Simulation summary

| formula | case | theory | remark | binding energy (positive if bound) relative to interstitial F 4.7 Å into the amorphous Si3N4 (Fermi level at the VBM of GaN) [eV] |
|---|---|---|---|---|
| N dangling bond (backed by two Si) with added F near the interface of Si3N4 on the polar faces of GaN | amorphous Si3N4 on GaN(0001) (Ga face), interface no. 1, 5.4 Å from the interface into the Si3N4 | HSE | one site in one model; the site was built around H, so may be tight; a lower structure may be missing; a nearby site is lower; a lower state of another sort isn't counted; not checked against measurements | -0.85 |